Computed values

## amorphous InGaZnO4, Ga atom (neighbours O at 1.88, 1.91, 1.95, 1.99 and 2.17 Å; nearest metal Zn at 3.07 Å; 4.42 Å from the defect) at an O vacancy (charge +1; the missing O was bonded to 3 In and 1 Ga; nearest metals In at 2.1 Å, In at 2.2 Å, In at 2.3 Å, Ga at 2.3 Å and Ga at 3.3 Å)
DFT-r2SCAN results
remark: not checked against measurements; a learned potential made the glass; it may ionize in a larger cell; this method's Ga and In couplings were 30 to 70% too small in two measured radicals; the isotropic part lacks core polarization; this form is never the stable one in HSE06
Ga-69 isotropic HFCC: 97.0 MHz
smallest-magnitude principal component of the ⁶⁹Ga HFC tensor: 94.0 MHz
principal value of A(⁶⁹Ga) with the second-largest magnitude: 94.0 MHz
⁶⁹Ga hyperfine principal value (largest in magnitude): 102 MHz